## GdAlSi [P-6m2]
DFT (r2SCAN) results
largest atom-resolved magnetic moment: 7.12 μ_B
saturation magnetic polarisation Js: 0.00 T
abs(P(EF)): 0.0 %
energy gain of the FM state over the most stable alternative spin configuration: -22 meV per magnetic atom

## CsBaBiO4 [I4mm]
hybrid DFT (HSE06) results
computed energy band gap: 2.48 eV

## Li4Mn3F12 [R-3]
r2SCAN+U results
largest atom-resolved magnetic moment: 4.19 μ_B
saturation magnetic polarisation Js: 0.00 T
energy gain of the FM state over the most stable alternative spin configuration: -1 meV per magnetic atom

## zavaritskite (BiOF) [P4/nmm]
DFT (r2SCAN) results
mass density: 9.31 g cm⁻³
signed distance to the hull of all other phases (positive above): -23 meV/atom
E_coh per atom: 3.94 eV per atom
lab value: density = 9.21 g/cm³ (zavaritskite, calculated from X-ray cell)

## Dy2Mg3Ge3 [P63/mmc]
DFT (r2SCAN) results
remark: 4f moments left out
magnetic moment: 0.00 μB/atom

## Ni4CuB4 [Immm]
DFT (PBE) results
mass density: 7.31 g cm⁻³
signed distance to the hull of all other phases (positive above): 36 meV/atom
E_coh per atom: 5.47 eV per atom
DOS at the Fermi level: 0.37 per eV per atom

## Sr2Pb2CoO7 [P-421m]
DFT (r2SCAN) results
mass density: 6.10 g cm⁻³
E_coh per atom: 4.49 eV per atom
DOS at the Fermi level: 0.097 per eV per atom

## Tl3VO4 [Pmn21]
DFT (r2SCAN) results
atomic volume: 19.7 Å3/atom

## ZrTiGa [P63/mmc]
DFT (PBE) results
mass density: 6.29 g cm⁻³
signed distance to the hull of all other phases (positive above): 82 meV/atom
E_coh per atom: 5.08 eV per atom
DOS at the Fermi level: 1.22 per eV per atom

## TmAg4Al [R3m]
DFT (r2SCAN) results
mass density: 9.42 g cm⁻³
signed distance to the hull of all other phases (positive above): -6 meV/atom
DOS at the Fermi level: 0.11 per eV per atom

## WIrP [P-62m], no spin
DFT (r2SCAN) results
atomic volume: 14.0 Å3/atom

## ThNi4Zn [F-43m]
DFT (r2SCAN) results
magnetic moment: 0.00 μB/atom